## α-cristobalite SiO2(101) with 4.9 single silanols per nm², surface O atom (bonded to Si, and to Hf of the adsorbate; 0.3 Å below the adsorbate-free surface's top heavy atom) beside reacted Hf(OEt)4 (turned into C8H21HfO4 (with H from the slab, on O)), coverage 0.61 per nm²
PBEsol ΔSCF on r²SCAN+rVV10 geometries results
remark: its lab check passed, but had no case like this; other products may be lower
O 1s binding energy (referenced to the vacuum level of the adsorbate-free surface, calibrated to one measured line): 535.99 eV
ΔBE(O 1s) vs. the substrate peak: -1.95 eV

## (-111)-oriented monoclinic HfO2 after surface hydroxylation (2.3 × 10¹⁴ terminal and 2.3 × 10¹⁴ bridging OH groups/cm²), surface O atom (bonded to H and Hf, and to Hf of the adsorbate; 0.1 Å above the adsorbate-free surface's top heavy atom) beside the adsorbed product of the step O-HfBr3* + H2O → O-HfBr2(OH)* + HBr (earlier: HfBr4 binds at O-H and loses Br as HBr), coverage 0.76 per nm²
PBEsol ΔSCF on r²SCAN+rVV10 geometries results
remark: its lab check passed, but had no case like this; the product may have lower forms
O 1s binding energy (referenced to the vacuum level of the adsorbate-free surface, calibrated to one measured line): 536.82 eV
ΔBE(O 1s) vs. the substrate peak: 1.47 eV

## hydroxylated α-Al2O3(0001), with 15.3 bridging OH per nm², surface O atom (bonded to H, and to P of the adsorbate; donating an H bond to O; 2.2 Å above the adsorbate-free surface's top heavy atom) beside reacted PF5 (split into F4HOP (with OH from the slab, with no bond to the surface) and F (on Al)), coverage 0.73 per nm²
PBEsol ΔSCF on r²SCAN+rVV10 geometries results
remark: its lab check passed, but had no case like this; other products may be lower
O 1s binding energy (referenced to the vacuum level of the adsorbate-free surface, calibrated to one measured line): 537.76 eV
ΔBE(O 1s) vs. the substrate peak: 3.42 eV